Simulation summary

[DFT-r2SCAN] HfV8W3 in P3m1: computed Eg^SOC = 0.00 eV